Calculated properties

intermetallic Ag8CuNi (Cmmm, No. 65)
functional: EAM (force field)
volume: 16.2 Å³ per atom

CsRb3Se2 (P-4m2)
functional: hybrid DFT (HSE06)
calculated band gap: 2.54 eV